{"formula": "(-111)-oriented monoclinic HfO2 after surface hydroxylation (2.3 × 10¹⁴ terminal and 2.3 × 10¹⁴ bridging OH groups/cm²)", "case": "surface Hf atom (bonded to 6 O, and to O of the adsorbate; 1.5 Å below the adsorbate-free surface's top heavy atom) beside the adsorbed product of the step O-ZnEt* + H2O → O-Zn(OH)* + C2H6 (earlier: ZnEt2 binds at O-H and loses Et as C2H6), coverage 0.76 per nm²", "xc": "r2SCAN ΔSCF on r2SCAN+rVV10 geometries", "remark": "its lab check passed, but had no case like this; the product may have lower forms; less sure for a transition metal in a compound", "core-level Hf 4f7/2 binding-energy shift (relative to the substrate's own line) [eV]": 0.13, "initial-state part of the Hf 4f7/2 shift (relative to the substrate's own line) [eV]": 0.01, "final-state (screening) part of the Hf 4f7/2 shift (relative to the substrate's own line) [eV]": 0.12}
{"formula": "dimer-reconstructed Si0.5Ge0.5(100) bearing OH on Si and H on Ge in all dimers, in an alternating left-right pattern along the row", "case": "Hf atom (in C8H25HfN4; bonded to 4 N, and to O of the surface) of reacted Hf(NMe2)4 (turned into C8H25HfN4 (with H from the slab, on O)), coverage 0.82 per nm²", "xc": "HSE06 ΔSCF on r2SCAN+rVV10 geometries", "remark": "not checked against measurements; one random arrangement of the alloy; other products may be lower; less sure for a transition metal in a compound", "core-level Hf 4f7/2 binding-energy shift (relative to Hf bonded to 4 N in gaseous Hf(NMe2)4) [eV]": -0.40}
{"formula": "amorphous Si2N2O with 1.7 NH2, 3.4 OH and 3.4 NH per nm²", "case": "Hf atom (bonded to 4 Br, and to 2 N of the surface) of intact adsorbed HfBr4, coverage 0.85 per nm²", "xc": "r2SCAN ΔSCF on r2SCAN+rVV10 geometries", "remark": "not checked against measurements; one small patch, and a learned potential made the glass; the surface is metastable, as it has a lower form; less sure for a transition metal in a compound", "core-level Hf 4f7/2 binding-energy shift (relative to Hf bonded to 4 Br in gaseous HfBr4) [eV]": -1.76, "initial-state part of the Hf 4f7/2 shift (relative to Hf bonded to 4 Br in gaseous HfBr4) [eV]": -0.89, "final-state (screening) part of the Hf 4f7/2 shift (relative to Hf bonded to 4 Br in gaseous HfBr4) [eV]": -0.87}
{"formula": "clean Pt(111) surface", "case": "Hf atom (bonded to 4 N, and to 2 Pt of the surface) of intact adsorbed Hf(NMe2)4, coverage 0.94 per nm²", "xc": "PBEsol ΔSCF on r2SCAN+rVV10 geometries", "remark": "not checked against measurements; less sure for a transition metal in a compound", "core-level Hf 4f7/2 binding-energy shift (relative to Hf bonded to 4 N in gaseous Hf(NMe2)4, after adding the adsorbate-free surface's work function) [eV]": 0.84}